Simulation summary

rearranged form of hydroxylated tetragonal SrTiO3(001), SrO-ended, with OH that bridge two Sr and lattice OH, after adsorbing 6.6 HF per nm², removal of one surface atom as TiF4(g), 1.21 nm² cell by RPBE//r2SCAN+rVV10 (remark: not checked against measurements; a rebuilt layer, which a real surface needn't reach; an upper bound) => energy cost of removal at the easiest site found, with any ligands abstracted from the surface 3.80 eV
initially clean, unterminated 4H-SiC(11$\bar{2}$0) after adsorbing 7.5 nm⁻² of F, removal of one surface atom as SiF(g), simulation cell with a 1.07 nm² cross-section parallel to the surface by rev-vdW-DF2//r2SCAN+rVV10 (remark: not checked against measurements; an upper bound) => energy cost of removal at the easiest site found, with any ligands abstracted from the surface 3.97 eV